low-cristobalite SiO₂(101) carrying 4.9 single silanol (≡Si–OH) sites per nm², etch step (*NH)SiF2(CH3) + HF(g) + NH3(g) → *NH2 + NH3(g) + SiF3(CH3)(g) (HF breaking the last Si-N back bond, with NH3 as the proton's relay), 1.63 nm² supercell by HSE06-D3(BJ)//r2SCAN+rVV10 with a ωB97M-V cluster correction (remark: not checked against measurements) => ΔE (separated reactants → separated products) -0.42 eV, reaction energy before product desorption (relative to isolated reactants) -1.24 eV